We ran DFT (r2SCAN) on Zr6PtO (P-1) and found that its number of electrons in occupied 4d states per Zr atom is 3.0, its DOS-weighted average of E − E_F over occupied Zr 4d states is -1.80 eV, its number of electrons in occupied 5d states per Pt atom is 8.8, its DOS-weighted average of E − E_F over occupied Pt 5d states is -4.16 eV, its number of electrons in occupied 2p states per O atom is 4.8 and its DOS-weighted average of E − E_F over occupied O 2p states is -7.19 eV.